Simulation summary

According to TPSS, AlInGe2O7 [#74] (remark: doubtful: it includes the strain energy of another functional's geometry) has an E_mix (ref. In2Ge2O7 and Al2Ge2O7, both Fd-3m) of -5.902 meV atom⁻¹.